First-principles data

the Al2Y6N (1 1 1) surface (Fm-3m) (16.4 Å thin film) was studied in r2SCAN meta-GGA, where its density of states within about 0.2 eV of the Fermi level equals 0.903 states/eV per atom. Sb substituting for Mg in Mg2TeO5 (C2/c) (1 in 12) was studied in DD-RSH-CAM, where its calculated gap between filled and empty levels equals 3.135 eV, its net spin moment of the cell equals 1 μB and its largest spin moment on one atom equals 0.229 μB.